DFT results

When an atomically thin sheet of AgSeO3 is calculated with DFT-PBEsol, the DOS within ~0.4 eV of E_F is 0.434 states/eV per atom.
We ran BEEF-vdW on mercury on the aluminum site (Hg_Al) in Ti3ZnAl (C2/c) (1 in every 6 substituted) and found that its DOS within ~0.4 eV of E_F is 0.986 states/eV per atom.
When Mn8Co (I4/mmm) is calculated with DFT-r2SCAN (remark: not the ground state; doubtful: the cells may be in different spin or electronic states, so their differences needn't come from the stated change), the DOS within ~0.2 eV of E_F is 1.470 states/eV per atom.
When the (10-10) surface of La3Ir2PtSn3 (P-62m) (6.5 Å film) is calculated with DFT-HSE06 (remark: doubtful: it includes the strain energy of another functional's geometry), the surface energy γ is 1.13 J m⁻².
We ran DFT-HSE06 on a neutral selenium monovacancy (V_Se) in Hf6FeSe2 (P31m) (27-atom simulation cell) and found that its DOS within ~0.4 eV of E_F is 0.532 states/eV per atom.
We ran DFT-r2SCAN on Zr5MnSb3 (P6_3/mcm) and found that its DOS within ~0.4 eV of E_F is 0.676 states/eV per atom, its spin polarization near E_F is -8.28 % and its highest spin moment of any atom is 3.557 μ_B.
We ran DFT-HSE06 on the (100) surface of Ga2Al3As3Sb2 (Imm2) (8.3 Å film) and found that its EA is 3.92 eV.
We ran DFT-r2SCAN on tantalum on the aluminum site (Ta_Al) in NiAl2O4 (I4_1/amd) (1 in every 8 substituted) and found that its substitutional energy is 0.77 eV.